Simulation summary

* PdTeSe in P3m1: PBE DOS near E_F (about ±0.4 eV) 0.433 states/eV per atom
* Sn3SiGe4 in P3m1: PBEsol DOS near E_F (about ±0.4 eV) 0.171 states/eV per atom
* Janus PtSSe in P3m1, I substituting for S, 1 in 9: PBE+D3(BJ) DOS near E_F (about ±0.4 eV) 0.245 states/eV per atom
* marcasite FeTe2 in Pnnm, Bi substituting for Te, 1 in 16: r2SCAN DOS near E_F (about ±0.4 eV) 0.317 states/eV per atom
* MnP-type PtGe, substitutional As on the Ge site, 1 in 16: PBEsol DOS near E_F (about ±0.4 eV) 0.297 states/eV per atom
* NiPtCoFe in Pmmm: PW91 DOS near E_F (about ±0.4 eV) 0.809 states/eV per atom, spin polarization near E_F -37.12 %, maximum site-projected spin moment 2.829 μB
* WTaN₂ in Pmm2, substitutional Cl on the N site (next to 4 Ta and 2 W), 1 in 16: PBE DOS near E_F (about ±0.4 eV) 0.400 states/eV per atom
* WGeSi in Amm2, substitutional Sn on the Ge site (next to 1 Ge, 4 Si and 5 W), 12.5% Sn: r2SCAN+SOC DOS near E_F (about ±0.4 eV) 0.175 states/eV per atom